We ran HSE06 on r2SCAN geometries on an O atom (bonded to 3 In and 1 Zn; 3.94 Å from the defect) at interstitial H (charge +1; as a hydroxyl; nearest metals In at 2.5 Å, In at 2.5 Å, In at 2.7 Å, Zn at 3.0 Å and In at 3.3 Å) in amorphous In-Ga-Zn-O (In:Ga:Zn = 2:1:2) (remark: such values missed their lab check; a learned potential made the glass) and found that its ¹⁷O C_Q is 1.32 MHz.
We ran r²SCAN on an O atom (bonded to 2 In and 2 Zn; 3.89 Å from the defect) at interstitial H (charge -1; as H on metal; nearest metals Zn at 1.7 Å, Zn at 1.7 Å, Zn at 2.1 Å, Zn at 2.6 Å and In at 3.1 Å) in In-Zn-O in the amorphous phase (In:Zn at. ratio 1:5) (remark: not checked against measurements; a learned potential made the glass; usually not the lowest form at this charge; without the cell's charged background, about 0.2 eV higher per unit of positive charge; with the core hole its sign may differ) and found that its initial-state O 1s core-level binding energy shift relative to the O average in the defect-free film is 0.06 eV and its change in the atom's initial-state O 1s binding energy on introducing the defect is 0.02 eV.